With rev-vdW-DF2//r²SCAN+rVV10, we obtain for the reaction [C3H5O]* + Hf(NMe2)4 → NMe2* + [C3H5O]Hf(NMe2)3 (Hf(NMe2)4 = tetrakis(dimethylamido)hafnium) at a full inhibitor layer of acetone (bound by acetone → C3H5O* + ½ H2; 4.7 per nm²) on bare W(110) (1.48 nm² cell) (remark: not checked against measurements) a transition-state energy (relative to the separated reactants) of 1.40 eV, an activation barrier (from the adsorbed state) of 2.06 eV, a reaction energy (from the separated reactants to the adsorbed products) of -0.05 eV and a reaction energy (from the separated reactants to the separated products) of 0.75 eV.
With r²SCAN+rVV10, we obtain for the reaction O-[C3H9Si]* + LaCp3 → O-La(C5H5)2* + [C3H9Si]C5H5 (LaCp3 = tris(cyclopentadienyl)lanthanum) at a full inhibitor layer of (dimethylamino)trimethylsilane (bound by SiMe3(NMe2) + H* → SiC3H9* + C2H7N; 2.5 per nm²) on OH-terminated amorphous HfO2 (6.7 OH nm⁻²) (lateral cell area: 1.19 nm²) (remark: not checked against measurements; one patch of a glass that a learned potential made) a transition-state energy (relative to the separated reactants) of 2.10 eV, an activation barrier (from the adsorbed state) of 3.23 eV, a reaction energy (from the separated reactants to the adsorbed products) of 0.56 eV and a reaction energy (from the separated reactants to the separated products) of 0.53 eV.
With rev-vdW-DF2//r²SCAN+rVV10, we obtain for the reaction [C4H9S]* + AlEt3 → Et* + [C4H9S]AlEt2 (AlEt3 = triethylaluminium) at a full inhibitor layer of butanethiol (bound by BuSH → C4H9S* + ½ H2; 5.7 per nm²) on bare Ru(0001) surface (lateral cell area: 1.57 nm²) (remark: not checked against measurements; from a constrained structure, not a true saddle) a transition-state energy (relative to the separated reactants) of 3.12 eV and an activation barrier (from the adsorbed state) of 3.60 eV.
With rev-vdW-DF2//r²SCAN+rVV10, we obtain for the reaction O-H* + HfCl4 → O-HfCl3* + HCl at a full inhibitor layer of (dimethylamino)trimethylsilane (bound by SiMe3(NMe2) + H* → SiC3H9* + C2H7N; 2.5 per nm²), less one molecule per cell, on OH-terminated α-cristobalite SiO2(101) (single silanols, 4.9 OH/nm²) (lateral cell area: 1.63 nm²) (remark: not checked against measurements; from a constrained structure, not a true saddle) a transition-state energy (relative to the separated reactants) of -0.30 eV, an activation barrier (from the adsorbed state) of 0.61 eV and a shift of the transition-state energy by the inhibitor (inhibited less uninhibited surface, each at its best site) of 0.33 eV.
Calculations on the reaction [C4H9S]* + Ru(C6H6)(chd) → [C4H9S]Ru(C6H6)* + chd (Ru(C6H6)(chd) = (benzene)(1,3-cyclohexadiene)ruthenium) at a full inhibitor layer of butanethiol (bound by BuSH → C4H9S* + ½ H2; 6.1 per nm²), less one molecule per cell, on bare Cu(111) surface (lateral cell area: 1.48 nm²) with optB88-vdW//r²SCAN+rVV10 (remark: not checked against measurements; from a constrained structure, not a true saddle; its electronic state is in doubt) yield a transition-state energy (relative to the separated reactants) of 3.49 eV and an activation barrier (from the adsorbed state) of 4.26 eV.
Calculations on the reaction [C8H17O3P]H* + Ru(EtCp)2 → [C8H17O3P]Ru(EtCp)* + EtCpH (Ru(EtCp)2 = bis(ethylcyclopentadienyl)ruthenium) at a full inhibitor layer of octylphosphonic acid (bound by OctPO3H2 → PC8H18O3* + ½ H2; 5.0 per nm²), less one molecule per cell, on bare TiN(100) (1.78 nm² cell) with r²SCAN+rVV10 (remark: not checked against measurements; a lower path may exist; from a constrained structure, not a true saddle) yield a transition-state energy (relative to the separated reactants) of 7.11 eV.